First-principles data

When Pt substituting for Ir (14-fold site) in Sc2Ir5P2 (space group P4/mmm) (1 in 20) is calculated with SevenNet-0 (machine-learned potential), the substitutional energy is -0.79 eV. When silver at the gold position in AuNiSb (space group F-43m) (substituted fraction x = 1/8) is calculated with PET-OMat-S (machine-learned potential), the substitutional energy is 0.17 eV. When tungsten at the titanium position (site 1 of 3) in NbTi₅C₆ (space group P-3m1) (substituted fraction x = 1/20) is calculated with PBEsol, the substitutional energy is 1.02 eV. When gallium at the cadmium position (site 2 of 2) in ordered Cd₀.₇₅Zn₀.₂₅S (space group P-4m2) (substituted fraction x = 1/12) is calculated with PET-MAD-S 1.6 (machine-learned potential), the substitutional energy is 0.30 eV. We ran r2SCAN+SOC on As substituting for Ge in TaGe (space group P213) (1 in 16) (remark: doubtful: it includes the strain energy of another functional's geometry) and found that its substitutional energy is -0.47 eV. We ran r2SCAN on aluminum at the zinc position (site 1 of 3) in Cd₃Zn₃S₅Se (space group P1) (substituted fraction x = 1/6) and found that its substitutional energy is 0.85 eV. We ran MACE-MPA-0 (machine-learned potential) on selenium at the arsenic position in B₃As₂Sb (space group I-4m2) (substituted fraction x = 1/10) and found that its substitutional energy is 0.36 eV. We ran MACE-MPA-0 (machine-learned potential) on cadmium at the manganese position in MnAl₆ (space group Cmcm) (substituted fraction x = 1/6) and found that its substitutional energy is 3.04 eV. When gadolinium at the niobium position in monoclinic indium niobate (substituted fraction x = 1/4) is calculated with PBEsol, the substitutional energy is 3.66 eV. We ran LDA on phosphorus at the tellurium position (next to 2 Hg and 2 Mg) in ordered Mg₀.₄Cd₀.₄Hg₀.₂Te (space group Cm) (substituted fraction x = 1/15) (remark: doubtful: it includes the strain energy of another functional's geometry) and found that its substitutional energy is 1.23 eV. We ran HSE06+D3(BJ) on bismuth at the selenium position in tetradymite-type Sb₂SeTe₂ (substituted fraction x = 1/7) (remark: doubtful: it includes the strain energy of another functional's geometry) and found that its substitutional energy is 1.62 eV. When selenium at the chlorine position in Rb₂ZrClBr₅ (space group I4mm) (substituted fraction x = 1/4) is calculated with PBEsol (remark: doubtful: the cell's symmetry or starting geometry may have kept it from a lower structure), the substitutional energy is 3.02 eV. When antimony at the aluminum position in L21 TiCu₂Al (substituted fraction x = 1/8) is calculated with SevenNet-0 (machine-learned potential), the substitutional energy is 0.93 eV. We ran PET-OMat-S+D3(BJ) (machine-learned potential) on indium at the aluminum position in Ga₅AlP₂Sb₄ (space group P3m1) (substituted fraction x = 1/4) and found that its substitutional energy is 0.34 eV. We ran rVV10 on Pd substituting for In (3-fold site) in In3Se4 (space group R-3m) (1 in 12) (remark: doubtful) and found that its substitutional energy is 0.84 eV. When In substituting for Pd in PdCo3SiGe3 (space group Cm) (1 in 4) is calculated with r2SCAN+SOC (remark: doubtful: it includes the strain energy of another functional's geometry), the substitutional energy is 1.73 eV. We ran r2SCAN+SOC on arsenic at the silicon position in Ta₂RuSi₂ (space group C2/m) (substituted fraction x = 1/12) (remark: doubtful: it includes the strain energy of another functional's geometry) and found that its substitutional energy is 1.16 eV. We ran r2SCAN-L on gallium at the silicon position in PtSi₂ (space group Pnnm) (substituted fraction x = 1/16) and found that its substitutional energy is 0.06 eV. When cadmium at the indium position (site 2 of 3) in In₃Al₄As₅Sb₂ (space group Cm) (substituted fraction x = 1/9) is calculated with PET-OMat-S (machine-learned potential), the substitutional energy is 0.58 eV. We ran optB88-vdW on Al substituting for Ga (4-fold site) in BaAu2Ga2 (space group P4/nmm) (1 in 16) (remark: doubtful: it includes the strain energy of another functional's geometry) and found that its substitutional energy is -0.15 eV. When sulfur at the oxygen position in Li₃SrNb₄O₁₂ (space group Im-3) (substituted fraction x = 1/24) is calculated with vdW-DF-cx (remark: doubtful: it includes the strain energy of another functional's geometry), the substitutional energy is 4.10 eV. We ran PET-OMat-S (machine-learned potential) on vanadium at the tantalum position (next to 4 Mo and 4 Ta) in Ta₇Mo (space group P-1) (substituted fraction x = 1/28) and found that its substitutional energy is 0.36 eV. When cadmium at the indium position (site 1 of 4) in In₄Ga₃As₃Sb₄ (space group P1) (substituted fraction x = 1/8) is calculated with LDA (remark: doubtful: it includes the strain energy of another functional's geometry), the substitutional energy is 0.47 eV. When Co substituting for Ni (9-fold site) in MgScNi (space group P31m) (1 in 9) is calculated with r2SCAN+rVV10, the substitutional energy is 0.73 eV. We ran r2SCAN+SOC on magnesium at the bismuth position (site 2 of 4) in SrLa₂Bi₉ (space group P4/mmm) (substituted fraction x = 1/18) (remark: doubtful: it includes the strain energy of another functional's geometry) and found that its substitutional energy is -0.25 eV. We ran LAK on Sc substituting for Ti in TiRuAl2 (space group F-43m) (1 in 16) (remark: doubtful: it includes the strain energy of another functional's geometry) and found that its substitutional energy is 0.61 eV. We ran LDA on vanadium at the bismuth position (site 1 of 3) in nevskite (bismuth monoselenide) (substituted fraction x = 1/18) (remark: doubtful: it includes the strain energy of another functional's geometry) and found that its substitutional energy is 0.41 eV. We ran r2SCAN+rVV10 on antimony at the tin position in SnPtO₄ (space group P2/m) (substituted fraction x = 1/4) and found that its substitutional energy is 1.41 eV. We ran r2SCAN on lead at the indium position in barium indate (Ba₂In₂O₅) (space group C2/c) (substituted fraction x = 1/8) and found that its substitutional energy is 1.96 eV. When tin at the bismuth position in Pd₃Bi₂MnO₈ (space group P-1) (substituted fraction x = 1/4) is calculated with HSE06 (remark: doubtful: it includes the strain energy of another functional's geometry), the substitutional energy is 0.53 eV. We ran r2SCAN+rVV10 on manganese at the copper position in YCuW₂O₈ (space group P2/c) (substituted fraction x = 1/4) and found that its substitutional energy is -1.65 eV. We ran LDA on strontium at the potassium position in potassium niobate (KNbO₃) (space group Amm2) (substituted fraction x = 1/6) (remark: doubtful: it includes the strain energy of another functional's geometry) and found that its substitutional energy is -3.01 eV.